According to r²SCAN+rVV10, the band of the Si-H stretch of SiH3 bonded to Si (2 modes per cell) at the reacting site after the step Si2H6(g) → Si2H5* + H* (at two bonded surface atoms (bare Ge and bare Ge)) on otherwise H-terminated Si(110) (simulation cell of 1.3 nm²) (remark: the product may have lower forms) has a mean bond length ⟨r⟩ of the stretching bonds of 1.486 Å and a Cartesian force constant of the bonded pair projected onto the bond axis of 16.6 eV/Å².
At the LAK on r²SCAN geometries level, an O atom (bonded to 1 Ga and 3 Zn at 1.90 to 2.07 Å) in amorphous InGaZnO4 cooled from the melt at 3 K/ps (pristine, quenched model 2) (remark: such values missed their lab check; a learned potential made the glass) shows a ¹⁷O quadrupolar coupling constant C_Q of 3.11 MHz.